Calculated properties

HgSnSeTe (space group R3m) / vdW-DF3-opt2 (remark: doubtful: it includes the strain energy of another functional's geometry) / energy relative to the Amm2 structure: -87.50 meV/atom
WIr2Co (space group Ama2) / SCAN (remark: doubtful: it includes the strain energy of another functional's geometry) / energy relative to the Amm2 structure: 11.14 meV/atom
FePdNi (space group Imm2) / LDA (remark: doubtful: it includes the strain energy of another functional's geometry) / energy relative to the Amm2 structure: -9.00 meV/atom
rhombohedral barium titanate / PBEsol / energy relative to the Amm2 structure: -0.30 meV/atom
CuCo (space group Pm-3m, cubic) / PET-OMat-S (machine-learned potential) / energy relative to the Amm2 structure: 153.9 meV/atom
SnSrS2 (space group R-3m, rhombohedral) / RPA@r2SCAN (remark: doubtful: it includes the strain energy of another functional's geometry) / energy relative to the Amm2 structure: 57.26 meV/atom